formula & space group & case & functional & remark & average electron effective mass [m₀] & experiment \\
\hline
Pb3O4 & Pbam & uniaxial ε_[100] = +1%, ε⊥ = 0 & optB88-vdW & - & 0.60 & - \\
Tl2InBr4Cl & I4mm & - & DFT-r2SCAN & - & 0.61 & - \\
HgZn4Te5 & R3m & +2% uniaxial strain along [0001] & WC & - & 0.05 & - \\
hexagonal diamond Si & P63/mmc & [11-20], [0001] shear strain component = +2.25% & sX-LDA & doubtful & 0.26 & unstrained Si (phase not stated): electron mass = 0.19 m_e (smallest effective mass) \\